{"formula": "AgCd2AlTe4", "sg": "I-42m, no. 121", "xc": "HSE", "calculated minimum direct band gap [eV]": 1.761}
{"formula": "PbGe8Si3", "sg": "P3m1, no. 156", "case": "+1.5% shear strain between [1-100] and [11-20]", "xc": "MACE-MPA-0 (machine-learned potential)", "strain energy per atom [meV per atom]": 0.600, "shear stress σs [GPa]": 0.535}
{"formula": "ordered Cs0.5Rb1.5Se", "sg": "P-4m2, no. 115", "xc": "r²SCAN", "highest Gamma-point phonon wavenumber of the calculated cell [cm^-1]": 107.7}
{"formula": "AgGa3As2Se2", "sg": "P-4m2, no. 115", "case": "+2.4% biaxial strain in the (110) plane", "xc": "DFT-LDA", "remark": "without LO-TO splitting", "ω_max(Γ) [cm^-1]": 277}